DFT results

Co4Fe5Mn in P4/mmm, #123 | DFT (PBEsol) | mean atomic volume: 10.9 A^3/atom
GeSb2SnTe5 in Cm, #8, -1% uniaxial strain along [001] | r2SCAN meta-GGA | mean atomic volume: 32.8 A^3/atom
La2BiAlO6 in P4/mmm | r2SCAN meta-GGA | mean atomic volume: 14.0 A^3/atom
TiZrCN in P4/mmm, -1.5% uniaxial strain along [100] | r2SCAN meta-GGA | mean atomic volume: 11.3 A^3/atom
spinel Cr2HgS4 | DFT (PBEsol) | mean atomic volume: 18.8 A^3/atom
ordered CuIn0.5Ga0.5O2 in P-3m1, #164 | AM05 | mean atomic volume: 12.3 A^3/atom
ordered Na0.5Li0.5AsF6 in R-3m, #166, at 6 GPa | PET-MAD-S 1.6 (machine-learned potential) | mean atomic volume: 12.8 A^3/atom
ordered Hf0.5Ti0.5CrN2 in P2/m, #10 | MACE-MPA-0 (machine-learned potential) | mean atomic volume: 9.6 A^3/atom
Ga5NSb4 in I-4 | PET-MAD-S 1.6 (machine-learned potential) | mean atomic volume: 24.2 A^3/atom
ordered In0.25Ga0.75P in R3m, #160 | DFT (PBE) | mean atomic volume: 22.2 A^3/atom
Pd6Ge2Si in P-62m, +1.2% biaxial strain in the (0001) plane | PET-MAD-S 1.6 (machine-learned potential) | mean atomic volume: 14.7 A^3/atom
SnBeS2 in P4mm | rev-vdW-DF2 | mean atomic volume: 20.6 A^3/atom